Computed values

[r2SCAN] amorphous InGaZnO4, Ga atom (bonded to 4 O; 3.52 Å from the defect) at an O vacancy holding one H (charge +1; as H on metal; the missing O was bonded to 3 In and 1 Zn; nearest metals Zn at 1.9 Å, In at 2.0 Å, In at 2.4 Å, In at 2.4 Å and Ga at 3.5 Å) (remark: not checked against measurements; a learned potential made the glass; without the cell's charged background, about 0.2 eV higher per unit of positive charge; with the core hole its sign may differ): Ga 1s binding energy shift in the initial-state approximation, relative to the Ga mean in the pristine film = 0.18 eV, initial-state Ga 1s core-level binding energy shift relative to the same atom in the defect-free structure = 0.24 eV
[r2SCAN] amorphous Ga-Zn-O with Ga:Zn = 1:1, Ga atom (bonded to 4 O; 3.25 Å from the defect) at interstitial H (charge -1; as H on metal; nearest metals Zn at 1.7 Å, Zn at 1.9 Å, Ga at 2.4 Å, Ga at 3.2 Å and Zn at 3.3 Å) (remark: not checked against measurements; a learned potential made the glass; usually not the lowest form at this charge; without the cell's charged background, about 0.2 eV higher per unit of positive charge; with the core hole its sign may differ): Ga 1s binding energy shift in the initial-state approximation, relative to the Ga mean in the pristine film = -0.06 eV, initial-state Ga 1s core-level binding energy shift relative to the same atom in the defect-free structure = 0.04 eV
[r2SCAN] amorphous 1:2:1 indium-gallium-zinc oxide, Ga atom (bonded to 4 O; 3.43 Å from the defect) at interstitial H (charge -1; as H on metal; nearest metals In at 1.8 Å, In at 2.6 Å, In at 3.2 Å, In at 3.4 Å and Ga at 3.4 Å) (remark: not checked against measurements; a learned potential made the glass; usually not the lowest form at this charge; without the cell's charged background, about 0.2 eV higher per unit of positive charge; with the core hole its sign may differ): Ga 1s binding energy shift in the initial-state approximation, relative to the Ga mean in the pristine film = 0.22 eV, initial-state Ga 1s core-level binding energy shift relative to the same atom in the defect-free structure = -0.08 eV
[r2SCAN] amorphous In-Ga-O with In:Ga = 1:5, Ga atom (bonded to 5 O; 3.70 Å from the defect) at an O vacancy holding two H (charge +2; as one H on metal and a hydroxyl; the missing O was bonded to 3 Ga; nearest metals Ga at 2.0 Å, Ga at 2.2 Å, Ga at 2.6 Å, Ga at 3.2 Å and Ga at 3.4 Å) (remark: not checked against measurements; a learned potential made the glass; without the cell's charged background, about 0.2 eV higher per unit of positive charge; with the core hole its sign may differ): Ga 1s binding energy shift in the initial-state approximation, relative to the Ga mean in the pristine film = -0.07 eV, initial-state Ga 1s core-level binding energy shift relative to the same atom in the defect-free structure = -0.15 eV